Computed values

At the r²SCAN level, Y5InAl2 in I4/mcm shows a compression modulus of 56 GPa.